DFT results

At the PBEsol on rescaled r²SCAN geometries level, a free-standing 0.65 nm diameter [110] nanowire of TaP [I41md] (10 atoms per repeat, as Ta5P5) (remark: partly reconstructed from the ideal cut) shows a g(EF), electronic density of states per atom at the Fermi level of 0.546 states/(eV atom). According to r2SCAN, zirconium on an aluminum site at an I1-type (0001) stacking fault in aluminum nitride (AlN) [P6_3mc, no. 186] (in the q = +1 charge state) (remark: not checked against measurements) has a dopant segregation energy at the site closest to the fault plane, taken from the side of the polar fault with the lower dopant energy, negative values meaning segregation is favored of 0.015 eV and a minimum segregation energy over sites near the planar fault, for the side of the polar fault on which the defect has the lower energy, negative if bound to the fault of 0.012 eV.